Computed values

When Al-doped rutile TiO<sub>2</sub> with 2 Al replacing Ti and 1 O vacancy per 8 formula units (most stable configuration found, (110)-oriented film, 0% in-plane biaxial strain, Cm symmetry) is calculated with r2SCAN+rVV10 (remark: not checked against measurements), the oxygen character of the valence-band-edge states is 0.98, the CBM Ti fraction is 0.89 and the CBM O fraction is 0.09.